{"compound": "Ag2BGaTe4(103) slab", "space_group": "I-4", "method": "r2SCAN meta-GGA", "surface energy [J/m²]": 0.39}
{"compound": "Au2Sb2TeSe", "space_group": "P-1", "method": "HSE06 hybrid DFT", "calculated least direct gap [eV]": 0.57}
{"compound": "Ge2Te3(0001) slab", "space_group": "R-3m", "method": "r2SCAN+rVV10", "work function [eV]": 4.99}
{"compound": "Zn(OH)2·H2O(10-11) slab", "space_group": "R3", "method": "r2SCAN meta-GGA", "remark": "perhaps lowered by a distortion", "surface energy [J/m²]": 0.29}
{"compound": "AsIZn2", "space_group": "Pna2_1", "method": "HSE06 hybrid DFT", "calculated least direct gap [eV]": 2.32}
{"compound": "Mg4PdRh", "space_group": "P4/nbm", "method": "r2SCAN meta-GGA", "formation energy [eV per atom]": -0.47}
{"compound": "K3CoO4", "space_group": "Fmm2", "method": "r2SCAN+U", "magnetic moment [μB per atom]": 0.00}
{"compound": "AgAlAuInTe4", "space_group": "I-4", "method": "HSE06 hybrid DFT", "calculated least direct gap [eV]": 1.05}
{"compound": "O4VW", "space_group": "P-1", "system": "gap: HSE06, wavelength: 633, thickness: 200", "method": "r2SCAN+U with independent particles and HSE06's gap", "spread of the onset of absorption between polarisations [eV]": 0.15, "absorption coefficient at 633 nm [per μm]": 12.07, "limiting solar efficiency of a film 200 nm thick [%]": 27.6, "electronic permittivity by independent particles": 6.78}
{"compound": "Gd2MgSiO6", "space_group": "P21/c", "system": "temperature: 300", "method": "r2SCAN meta-GGA", "remark": "without scattering by spins", "lattice thermal conductivity in its best direction at 300 K by the Boltzmann equation in r2SCAN [W/(m K)]": 8.77, "mean lattice thermal conductivity with one isotope of each element at 300 K by the Boltzmann equation in r2SCAN [W/(m K)]": 8.01, "lattice thermal conductivity along a at 300 K by the Boltzmann equation in r2SCAN [W/(m K)]": 8.77, "lattice thermal conductivity along b at 300 K by the Boltzmann equation in r2SCAN [W/(m K)]": 6.71, "lattice thermal conductivity along c at 300 K by the Boltzmann equation in r2SCAN [W/(m K)]": 8.34}
{"compound": "InO6Sb3", "space_group": "Ia-3", "method": "r2SCAN+rVV10", "formation energy [eV per atom]": -1.30}
{"compound": "Ir3Mg2Sb", "space_group": "P-3m1", "method": "r2SCAN meta-GGA", "formation energy [eV per atom]": -0.36}
{"compound": "kyanite (Al2SiO5)", "space_group": "P-1", "method": "Boltzmann equation in r2SCAN", "share of the lattice thermal conductivity that is tunnelling between modes in r2SCAN at 300 K [%]": 4.00, "ratio of the best direction's lattice thermal conductivity to the worst's at 300 K by the Boltzmann equation in r2SCAN": 1.24, "lattice thermal conductivity in its worst direction at 300 K by the Boltzmann equation in r2SCAN [W/(m K)]": 21.46, "mean width of the phonons, as a share of their frequency, in r2SCAN at 300 K [%]": 0.8, "mean lattice thermal conductivity at 300 K by the Boltzmann equation in r2SCAN [W/(m K)]": 23.43, "experiment": "thermal conductivity 14.2 W/(m K) (kyanite, polycrystal, 298 K)"}
{"compound": "MoSi4Ti", "space_group": "P4/mmm", "method": "r2SCAN meta-GGA", "bulk modulus [GPa]": 179}
{"compound": "F7O4Tb5", "space_group": "Aem2", "method": "r2SCAN meta-GGA", "density [g/cm³]": 7.79, "energy above competing phases [meV/atom]": 25}
{"compound": "BeP2Si", "space_group": "C222", "system": "temperature: 300", "method": "r2SCAN meta-GGA", "lattice thermal conductivity in its best direction at 300 K by the Boltzmann equation in r2SCAN [W/(m K)]": 119.28, "mean lattice thermal conductivity with one isotope of each element at 300 K by the Boltzmann equation in r2SCAN [W/(m K)]": 115.56, "share of the heat-carrying phonons' scattering that is by four-phonon collisions at 300 K by the Boltzmann equation in r2SCAN [%]": 5.4, "free path beyond which half of the heat is carried at 300 K by the Boltzmann equation in r2SCAN [nm]": 641.3, "lattice thermal conductivity along a at 300 K by the Boltzmann equation in r2SCAN [W/(m K)]": 112.06, "lattice thermal conductivity along b at 300 K by the Boltzmann equation in r2SCAN [W/(m K)]": 109.07}
{"compound": "LiAg2PO4", "space_group": "Pmn21", "method": "r2SCAN, without spin-orbit coupling, over all directions", "electron effective mass [electron masses]": 0.50}
{"compound": "CaPt3Si", "space_group": "P4mm", "method": "r2SCAN meta-GGA", "formation energy [eV per atom]": -1.01}
{"compound": "Li2PtSi3(10-12) slab", "space_group": "P6_3/mmc", "method": "r2SCAN meta-GGA", "surface energy [J/m²]": 1.06}
{"compound": "C5Re2W4", "space_group": "R3m", "method": "r2SCAN meta-GGA", "shear modulus [GPa]": 286, "Young's modulus [GPa]": 693}
{"compound": "dihafnium nitride(10-17) slab", "space_group": "R-3m", "method": "r2SCAN+rVV10", "surface energy [J/m²]": 2.28}
{"compound": "CuSiSr", "space_group": "P6_3/mmc", "method": "r2SCAN meta-GGA", "resistivity at 300 K of a square wire 8 nm wide in r2SCAN [μΩ cm]": 23.6}
{"compound": "MgBe3Te4", "space_group": "I-42m", "system": "carriers: holes", "method": "full matrix elements in PBEsol, on HSE06's bands", "hole mobility from full matrix elements [cm²/(V s)]": 210}
{"compound": "Na2S3Sn2(021) slab", "space_group": "Cm", "method": "r2SCAN meta-GGA", "surface energy [J/m²]": 0.36}
{"compound": "AlMoO6Y2", "space_group": "P2_1/c", "method": "r2SCAN+U", "lowest optical vibration at Γ [cm⁻¹]": 106}
{"compound": "K4Te4Zr", "space_group": "P2_1/c", "method": "r2SCAN meta-GGA", "magnetic moment [μB per atom]": 0.00}
{"compound": "(C2H6)(CH4)(AsClF2)·2HF", "space_group": "P1", "method": "r2SCAN+rVV10", "volume [Å³ per atom]": 10.9}
{"compound": "CaCo5O10", "space_group": "C2/c", "method": "r2SCAN+U", "volume [Å³ per atom]": 11.7}
{"compound": "BeSc2Si3", "space_group": "P6/mmm", "method": "r2SCAN+rVV10", "volume [Å³ per atom]": 15.6}
{"compound": "rock-salt tin arsenide", "method": "r2SCAN meta-GGA", "density [g/cm³]": 6.77, "cohesive energy [eV/atom]": 3.11, "states at Fermi level [per eV per atom]": 0.307}
{"compound": "MnPd3", "space_group": "I4/mmm", "method": "r2SCAN meta-GGA", "volume [Å³ per atom]": 14.9}
{"compound": "cadmium thioaluminate", "space_group": "Pc", "method": "r2SCAN, Reuss's bound at 300 K", "Reuss bulk modulus at 300 K by r2SCAN [GPa]": 37.9, "experiment": "CdAl2S4 (defect chalcopyrite, I-4): bulk modulus 44.6 GPa (second-order Birch-Murnaghan fit, high-pressure X-ray diffraction)"}